Calculated properties

- (110) PtSr₂As₂ surface (space group Immm): r2SCAN meta-GGA ionization potential 2.88 eV
- (011) ordered SiTe₀.₅S₁.₅ surface (space group P222₁): r2SCAN+rVV10 ionization potential 5.41 eV
- (100) AlTlGeSiO₆ surface (space group I4₁/a): r2SCAN meta-GGA ionization potential 6.29 eV
- Ca4(O2)F6 (space group C2/m), (001) surface: r2SCAN+rVV10 ionization potential 5.62 eV
- (010) CaB₂C₁₄ surface (space group Cmm2): r2SCAN meta-GGA ionization potential 1.89 eV
- (0001) Fe₂KSbO₆ surface (space group R3̄): r2SCAN+U ionization potential 4.14 eV
- (101) BiLiCs₂O₃ surface (space group Pnma): r2SCAN meta-GGA ionization potential 3.37 eV
- MgB2O4 (space group R-3), (0001) surface: r2SCAN meta-GGA ionization potential 6.17 eV
- (0001) Tl₆TeO₁₂ surface (space group R3̄): r2SCAN meta-GGA ionization potential 7.08 eV
- (101̄0) wurtzite beryllium sulfide surface: r2SCAN+rVV10 ionization potential 6.62 eV
- (112̄) Cu₂PbO₂ surface (space group C2/c): r2SCAN+U ionization potential 4.77 eV
- (001) InPb₂TlSe₄ surface (space group C2/m): r2SCAN meta-GGA ionization potential 4.34 eV
- K2Hf3O6(O2) (space group Cmcm), (010) surface: r2SCAN meta-GGA ionization potential 3.47 eV
- hexagonal InGaO3 (space group P63/mmc), (10-10) surface: r2SCAN meta-GGA ionization potential 6.18 eV
- xenotime YPO4 (space group I41/amd), (100) surface: r2SCAN+rVV10 ionization potential 7.56 eV
- (101) germanium dibromide surface (space group P4₂/mnm): r2SCAN meta-GGA ionization potential 5.73 eV
- (100) Zn₂CdGe₃As₂P₄ surface (space group Fdd2): r2SCAN meta-GGA ionization potential 5.42 eV
- MnTiGeO5 (space group P-1), (110) surface: r2SCAN+U ionization potential 6.56 eV
- (001) Sb₄O₄BrF₃ surface (space group P2₁/m): r2SCAN+rVV10 ionization potential 6.02 eV
- NaLiYScSeS3 (space group R-3m), (0001) surface: r2SCAN meta-GGA ionization potential 4.54 eV
- Cs2GeTe3 (space group C2/m), (11-1) surface: r2SCAN+rVV10 ionization potential 4.28 eV
- ScAl3Se6 (space group P-31c), (21-31) surface: r2SCAN meta-GGA ionization potential 6.35 eV
- (001) BeSiO₃ surface (space group Ibam): r2SCAN meta-GGA ionization potential 8.00 eV
- (101) zircon-type NbBO₄ surface: r2SCAN+rVV10 ionization potential 7.45 eV